DFT results

Compound	Space group	Case	Theory	Remark	Result
cupric molybdate-III	-	aluminum replacing copper, 1 in 4	HSE06	not the ground state	total spin moment per cell 2 Bohr magnetons
Li2CeN2	P-3m1	O substituting for N, 1 in 12	HLE17	-	total spin moment per cell 1 Bohr magnetons; maximum local spin moment 0.505 Bohr magnetons
CaMgAsO4F	C2/c	Bi substituting for Ca, 1 in 4	EV93	-	total spin moment per cell 0.999 Bohr magnetons; maximum local spin moment 0.492 Bohr magnetons
orthorhombic perovskite zinc metagermanate	-	copper replacing zinc, 1 in 8	Hartree-Fock	-	total spin moment per cell 1 Bohr magnetons; maximum local spin moment 0.941 Bohr magnetons
double perovskite Cs2NaFeCl6	Fm-3m	neutral Cs interstitial, 30-atom cell	r2SCAN+rVV10	-	total spin moment per cell 14 Bohr magnetons; maximum local spin moment 4.040 Bohr magnetons
monoclinic Al3Ga2In3P8	Cm	ruthenium replacing gallium (site 1 of 2), 1 in 4	r2SCAN+D3(BJ)	doubtful	total spin moment per cell 0.333 Bohr magnetons; maximum local spin moment 0.150 Bohr magnetons
Ra2MnF6	P-3m1	neutral H interstitial, 27-atom cell	r2SCAN	-	total spin moment per cell 16 Bohr magnetons; maximum local spin moment 4.595 Bohr magnetons
tetragonal germanium disulphide	I-42d	niobium replacing germanium, 1 in 10	SCAN+rVV10	-	total spin moment per cell 1 Bohr magnetons; maximum local spin moment 0.622 Bohr magnetons
monoclinic AlGaNSb	Cc	neutral antimony vacancy defect, 40-atom cell	AK13	-	total spin moment per cell 1 Bohr magnetons; maximum local spin moment 0.204 Bohr magnetons
minium (trilead tetraoxide)	-	phosphorus replacing oxygen (site 1 of 2), 1 in 16	r2SCAN	-	total spin moment per cell 1 Bohr magnetons; maximum local spin moment 0.487 Bohr magnetons
ε-InSe	P-6m2	Ru substituting for Se (site 1 of 2), 1 in 16	rVV10	doubtful: the moment doesn't fit the electron count, so bands are partly filled on this k-mesh	total spin moment per cell 0.671 Bohr magnetons; maximum local spin moment 0.940 Bohr magnetons
Ag2GaAlO4	I-4	Zn substituting for Ga, 1 in 4	r2SCAN+rVV10	-	total spin moment per cell 1 Bohr magnetons; maximum local spin moment 0.095 Bohr magnetons
FePtPd2Ni12	Pmm2	neutral Pt-on-Ni antisite (site 4 of 8), 32-atom cell	r2SCAN	doubtful	total spin moment per cell 25.87 Bohr magnetons
monoclinic RuSr2NaO6	P2_1/c	neutral sodium on the ruthenium site, 40-atom cell	r2SCAN	-	total spin moment per cell 3 Bohr magnetons
AgBC4N4	P-43m	Zr substituting for Ag, 1 in 4	r2SCAN+rVV10	-	total spin moment per cell 1 Bohr magnetons; maximum local spin moment 0.317 Bohr magnetons
orthorhombic Ga2GeO5	Pnnm	chromium replacing germanium, 1 in 4	r2SCAN	-	total spin moment per cell 2 Bohr magnetons
monoclinic PbFeCa2O6	P2_1/c	sodium replacing calcium, 1 in 8	HLE16	not the ground state	total spin moment per cell 15 Bohr magnetons; maximum local spin moment 3.478 Bohr magnetons
stannite-type copper zinc tin selenide	-	rhodium replacing copper, 25% Rh	PBEsol+SOC	doubtful	total spin moment per cell 0.241 Bohr magnetons; maximum local spin moment 0.134 Bohr magnetons; maximum absolute local orbital moment 0.021 Bohr magnetons
Ga2Se2Te	I41md	As substituting for Te, 1 in 6	LDA	-	total spin moment per cell 1 Bohr magnetons; maximum local spin moment 0.823 Bohr magnetons
trigonal CdAgLaP2	P3m1	cobalt replacing silver, 1 in 9	PBEsol	-	total spin moment per cell 2 Bohr magnetons; maximum local spin moment 1.569 Bohr magnetons
trigonal Sn3ZrS8	P3m1	indium replacing tin (site 1 of 3), 1 in 9	TASK	-	total spin moment per cell 1 Bohr magnetons; maximum local spin moment 0.105 Bohr magnetons
wolframite-type indium orthotantalate	-	phosphorus replacing oxygen (next to 1 In and 2 Ta), 3.12% P	N12	-	total spin moment per cell 1 Bohr magnetons; maximum local spin moment 0.320 Bohr magnetons
RbNiC2N2Cl	I4/mmm	neutral C-on-Cl antisite, 28-atom cell	PBEsol+SOC	doubtful: the moment doesn't fit the electron count, so bands are partly filled on this k-mesh	total spin moment per cell 2.888 Bohr magnetons; maximum local spin moment 1.452 Bohr magnetons; maximum absolute local orbital moment 0.109 Bohr magnetons
thiospinel MnSc2S4	-	neutral sulfur vacancy defect, 28-atom cell	PBEsol	not the ground state; doubtful: the moment doesn't fit the electron count, so bands are partly filled on this k-mesh	total spin moment per cell 18.11 Bohr magnetons; maximum local spin moment 4.050 Bohr magnetons